| crystal | symmetry | system | method | result |
|---|---|---|---|---|
| Ca2MnAl3 | C2 | (20-1) surface | r²SCAN | surface energy per unit area 1.04 J/m² |
| Ti$_2$TaN$_2$ | C2/m, #12 | - | r²SCAN | volume 11.5 Å³/atom |
| CoGa2VTe6 | P3m1 | - | r2SCAN+rVV10 | density ρ 6.35 g cm⁻³; E$_{hull}$ (compound itself excluded from the hull) 78 meV/atom; energy of cohesion 3.41 eV per atom; DOS at the Fermi level 0.35 per eV per atom |
| NaRuO$_2$F$_2$ | P$\bar{4}$2$_1$m, #113 | - | r²SCAN | magnetization M 0.00 Bohr magnetons per atom |
| Mn$_4$VO$_{10}$ | P4$_2$/mnm, #136 | transition: Néel | r2SCAN+U fit to orders | θ$_{CW}$ (fit to energies of magnetic configurations) -13 K |
| Zr$_3$O$_7$ | P2$_1$/c, #14 | - | r2SCAN+rVV10 | volume 12.0 Å³/atom |
| LaCo2Cu3 | P6/mmm | - | r²SCAN | highest magnetic moment on any atom 1.70 Bohr magnetons; saturation magnetisation μ_0M_s 0.00 T; abs(P(E$_F$)) 0.00 %; ferromagnetic stabilization energy relative to the lowest competing magnetic order -11 meV per magnetic atom |
| Nb2WO5I6 | C2 | (201) surface | r2SCAN+D4 | surface energy per unit area 0.21 J/m² |